DFT results

crystal; space group; case; theory; result
ZrNbSiC; P-6m2, #187; -; DFT (r2SCAN); density of states within about 0.2 eV of the Fermi level 0.460 states/eV per atom
NiInSn; Ima2, #46; on the lattice of AgInSn; hybrid DFT (HSE06); density of states within about 0.2 eV of the Fermi level 0.496 states/eV per atom
TaAu; Cmme, #67; -; WC+SOC; "density of states within about 0.2 eV of the Fermi level 0.733 states/eV per atom; mean Fermi velocity 4.744 10⁵ m/s"
YNi3Cu2; P6/mmm, #191; +1.5% biaxial strain in the (0001) plane, other dimensions held; hybrid DFT (HSE06); "density of states within about 0.2 eV of the Fermi level 0.412 states/eV per atom; energy relative to the unstrained cell 5.741 meV/atom; mean in-plane stress, positive in tension 4.260 GPa"
WTiCN; R3m, #160; at 7.5 GPa; DFT (r2SCAN); "density of states within about 0.2 eV of the Fermi level 0.310 states/eV per atom; mean Fermi velocity 6.641 10⁵ m/s"
rock salt TaC; -; -; MS2; "density of states within about 0.2 eV of the Fermi level 0.303 states/eV per atom; mean Fermi velocity 9.838 10⁵ m/s"
PdAu4Sn; C2/m; -; r2SCAN+SOC; density of states within about 0.2 eV of the Fermi level 0.328 states/eV per atom
Sr2PdGa3; P-6m2; -; DFT-LDA; density of states within about 0.2 eV of the Fermi level 0.616 states/eV per atom
ScNbCo4; F-43m, #216; +2% biaxial strain in the (110) plane; AM05; density of states within about 0.2 eV of the Fermi level 1.344 states/eV per atom
LaTiN2; P4/mmm, #123; -; DFT (r2SCAN); "density of states within about 0.2 eV of the Fermi level 0.348 states/eV per atom; mean Fermi velocity 3.392 10⁵ m/s; Drude plasma energy (mean over directions) 3.025 eV; Drude plasma energy (in the basal plane) 1.950 eV; Drude plasma energy (along c) 4.455 eV; resistivity times mean free path, ρλ (mean over directions) 23.86 10⁻¹⁶ Ω m²"
ZrVWSi6; Fmm2; -; DFT (r2SCAN); density of states within about 0.2 eV of the Fermi level 0.240 states/eV per atom
D022 MoNi3; -; -; OFR2; "density of states within about 0.2 eV of the Fermi level 0.745 states/eV per atom; mean Fermi velocity 3.103 10⁵ m/s"